DFT results

formula; space group; functional; remark; net spin moment [Bohr magnetons per atom]
orthorhombic CaPtP; Pmc21; DFT (r2SCAN); -; 0.00
Na6GeAs; P-6m2; DFT (PBE); -; 0.00
cubic Ac2NiFeO6; Fm-3m; r²SCAN+U; -; 0.60
cubic Ce3PbB; Pm-3m; DFT (r2SCAN); -; 0.59
PtSnI6; R-3; r²SCAN+rVV10; -; 0.00
tetragonal CsAgBr3; I4/mcm; DFT (r2SCAN); -; 0.00
cubic Ir2Si; Fm-3m; DFT (PBE); -; 0.00
trigonal Ca4Mg7N8; P3m1; DFT (r2SCAN); -; 0.00
orthorhombic BaRu2Ge2; Fddd; DFT (r2SCAN); -; 0.00
tetragonal ThCl2F2; I41/amd; DFT (r2SCAN); -; 0.00
hexagonal Mn7V4O16(OH)3; P63mc; r²SCAN+U+rVV10; the magnetic order is undecided; 1.03
monoclinic Zr2FeP2; P21/m; r²SCAN+rVV10; -; 0.36